{"compound": "4H-SiC", "space_group": "P6_3mc", "system": "Hg_Si center, in its lowest form at each charge", "method": "DD-r2SCAN", "remark": "not checked against measurements", "lowest principal value of the elastic dipole (positive if it expands the crystal) (charge -2, Fermi level at the valence band top) [eV]": 15.1, "middle principal value of the elastic dipole (positive if it expands the crystal) (charge -2, Fermi level at the valence band top) [eV]": 15.1, "highest principal value of the elastic dipole (positive if it expands the crystal) (charge -2, Fermi level at the valence band top) [eV]": 24.0}
{"compound": "zinc-blende Si0.5Ge0.5", "space_group": "F-43m", "system": "Vac_Si center, an ordered alloy, in its lowest form at each charge", "method": "DD-r2SCAN", "remark": "the spin is unsure; not checked against measurements", "lowest principal value of the elastic dipole (positive if it expands the crystal) (charge 0) [eV]": -14.2, "middle principal value of the elastic dipole (positive if it expands the crystal) (charge 0) [eV]": -14.2, "highest principal value of the elastic dipole (positive if it expands the crystal) (charge 0) [eV]": 2.2}
{"compound": "diamond cubic Si", "space_group": "Fd-3m", "system": "As on Si's site next to interstitial F, in its lowest form at each charge", "method": "r2SCAN", "lowest principal value of the elastic dipole (positive if it expands the crystal) (charge 0) [eV]": 5.6, "middle principal value of the elastic dipole (positive if it expands the crystal) (charge 0) [eV]": 6.2, "highest principal value of the elastic dipole (positive if it expands the crystal) (charge 0) [eV]": 6.2}
{"compound": "CuAu-I ordered In0.5Ga0.5As", "system": "C_i center, an ordered alloy, in the lowest form on its migration path", "method": "r2SCAN", "remark": "a rival form or path lies close; not checked against measurements", "lowest principal value of the elastic dipole (positive if it expands the crystal) (charge +2, Fermi level at the valence band top) [eV]": -1.5, "middle principal value of the elastic dipole (positive if it expands the crystal) (charge +2, Fermi level at the valence band top) [eV]": 6.8, "highest principal value of the elastic dipole (positive if it expands the crystal) (charge +2, Fermi level at the valence band top) [eV]": 17.4}
{"compound": "α-quartz GeO2", "system": "Hf_Ge center, in its lowest form at each charge", "method": "HSE06", "remark": "the supercell may bias an open shell's anisotropy; not checked against measurements", "lowest principal value of the elastic dipole (positive if it expands the crystal) (charge +1, Fermi level at the valence band top) [eV]": 0.6, "middle principal value of the elastic dipole (positive if it expands the crystal) (charge +1, Fermi level at the valence band top) [eV]": 2.8, "highest principal value of the elastic dipole (positive if it expands the crystal) (charge +1, Fermi level at the valence band top) [eV]": 7.7}
{"compound": "alpha-Al2O3", "space_group": "R-3c", "system": "Fe on Al's site, in its lowest form at each charge", "method": "HSE06", "remark": "the supercell may bias an open shell's anisotropy; not checked against measurements", "lowest principal value of the elastic dipole (positive if it expands the crystal) (charge +1, Fermi level at the valence band top) [eV]": -3.1, "middle principal value of the elastic dipole (positive if it expands the crystal) (charge +1, Fermi level at the valence band top) [eV]": -1.2, "highest principal value of the elastic dipole (positive if it expands the crystal) (charge +1, Fermi level at the valence band top) [eV]": 6.2}
{"compound": "ferroelectric orthorhombic HfO2", "system": "In_i center, in the lowest form on its migration path", "method": "HSE06", "remark": "a rival form or path lies close; not checked against measurements", "lowest principal value of the elastic dipole (positive if it expands the crystal) (charge +1, Fermi level at the valence band top) [eV]": 20.0, "middle principal value of the elastic dipole (positive if it expands the crystal) (charge +1, Fermi level at the valence band top) [eV]": 30.0, "highest principal value of the elastic dipole (positive if it expands the crystal) (charge +1, Fermi level at the valence band top) [eV]": 34.7}
{"compound": "wurtzite GaN", "system": "F_N center, in its lowest form at each charge", "method": "HSE06", "remark": "not checked against measurements", "lowest principal value of the elastic dipole (positive if it expands the crystal) (charge 0) [eV]": -1.2, "middle principal value of the elastic dipole (positive if it expands the crystal) (charge 0) [eV]": 9.4, "highest principal value of the elastic dipole (positive if it expands the crystal) (charge 0) [eV]": 13.3}
{"compound": "monoclinic ZrO2", "space_group": "P2_1/c", "system": "N_O-C_O, in its lowest form at each charge", "method": "HSE06", "remark": "not checked against measurements", "lowest principal value of the elastic dipole (positive if it expands the crystal) (charge +3, Fermi level at the valence band top) [eV]": 2.0, "middle principal value of the elastic dipole (positive if it expands the crystal) (charge +3, Fermi level at the valence band top) [eV]": 9.6, "highest principal value of the elastic dipole (positive if it expands the crystal) (charge +3, Fermi level at the valence band top) [eV]": 12.6}
{"compound": "c-In2O3", "system": "Au_In center, in its lowest form at each charge", "method": "r2SCAN", "remark": "not checked against measurements", "lowest principal value of the elastic dipole (positive if it expands the crystal) (charge 0) [eV]": -2.4, "middle principal value of the elastic dipole (positive if it expands the crystal) (charge 0) [eV]": 4.0, "highest principal value of the elastic dipole (positive if it expands the crystal) (charge 0) [eV]": 6.7}
{"compound": "InGaZnO4", "space_group": "P2/m", "system": "Vac_In-Si_Ga, with its cations ordered, in its lowest form at each charge", "method": "HSE06", "remark": "not checked against measurements", "lowest principal value of the elastic dipole (positive if it expands the crystal) (charge -2, Fermi level at the valence band top) [eV]": -5.5, "middle principal value of the elastic dipole (positive if it expands the crystal) (charge -2, Fermi level at the valence band top) [eV]": -4.4, "highest principal value of the elastic dipole (positive if it expands the crystal) (charge -2, Fermi level at the valence band top) [eV]": -0.7}
{"compound": "Si2N2O", "space_group": "Cmc21", "system": "interstitial H next to interstitial H, in its lowest form at each charge", "method": "HSE06", "remark": "the pair may not be bound; not checked against measurements", "lowest principal value of the elastic dipole (positive if it expands the crystal) (charge +2, Fermi level at the valence band top) [eV]": -5.0, "middle principal value of the elastic dipole (positive if it expands the crystal) (charge +2, Fermi level at the valence band top) [eV]": -4.9, "highest principal value of the elastic dipole (positive if it expands the crystal) (charge +2, Fermi level at the valence band top) [eV]": -3.1}
{"compound": "ordered Hf0.5Zr0.5O2", "space_group": "Pc", "system": "C_O-Al_Hf, an ordered alloy, in its lowest form at each charge", "method": "HSE06", "remark": "the pair may not be bound; not checked against measurements", "lowest principal value of the elastic dipole (positive if it expands the crystal) (charge -3, Fermi level at the valence band top) [eV]": 2.3, "middle principal value of the elastic dipole (positive if it expands the crystal) (charge -3, Fermi level at the valence band top) [eV]": 10.4, "highest principal value of the elastic dipole (positive if it expands the crystal) (charge -3, Fermi level at the valence band top) [eV]": 19.1}
{"compound": "hexagonal La2O3", "system": "O_i-Si_La, in its lowest form at each charge", "method": "DD-r2SCAN", "remark": "the supercell may bias an open shell's anisotropy; not checked against measurements", "lowest principal value of the elastic dipole (positive if it expands the crystal) (charge +2, Fermi level at the valence band top) [eV]": -6.7, "middle principal value of the elastic dipole (positive if it expands the crystal) (charge +2, Fermi level at the valence band top) [eV]": -1.9, "highest principal value of the elastic dipole (positive if it expands the crystal) (charge +2, Fermi level at the valence band top) [eV]": 12.9}
{"compound": "cubic Y2O3", "space_group": "Ia-3", "system": "Sn_Y center, in its lowest form at each charge", "method": "HSE06", "remark": "not checked against measurements", "lowest principal value of the elastic dipole (positive if it expands the crystal) (charge -1, Fermi level at the valence band top) [eV]": 7.1, "middle principal value of the elastic dipole (positive if it expands the crystal) (charge -1, Fermi level at the valence band top) [eV]": 7.1, "highest principal value of the elastic dipole (positive if it expands the crystal) (charge -1, Fermi level at the valence band top) [eV]": 8.0}
{"compound": "rhombohedral LaAlO3", "space_group": "R-3c", "system": "interstitial H, in the lowest form on its migration path", "method": "PBEsol", "remark": "rough, as the host's stress is far from linear; a rival form or path lies close; not checked against measurements", "lowest principal value of the elastic dipole (positive if it expands the crystal) (charge +1, Fermi level at the valence band top) [eV]": 0.4, "middle principal value of the elastic dipole (positive if it expands the crystal) (charge +1, Fermi level at the valence band top) [eV]": 3.0, "highest principal value of the elastic dipole (positive if it expands the crystal) (charge +1, Fermi level at the valence band top) [eV]": 11.4}